Computed values

amorphous InGaZnO4, O atom (bonded to 3 In and 1 Ga; 3.35 Å from the defect) at an O vacancy holding two H (charge +2; as one H on metal and a hydroxyl; the missing O was bonded to 3 In and 1 Ga; nearest metals In at 2.1 Å, In at 2.2 Å, Ga at 2.3 Å, In at 2.4 Å and Ga at 3.4 Å); HSE06 on r2SCAN geometries (remark: such values missed their lab check; a learned potential made the glass); quadrupole coupling C_Q of ¹⁷O: -2.19 MHz